Simulation summary

| Formula | Space group | Case | Theory | Substitutional energy [eV] |
|---|---|---|---|---|
| Ti6InAlC2 | P4/mmm | Si substituting for Al, 1 in 4 | r2SCAN meta-GGA | -0.11 |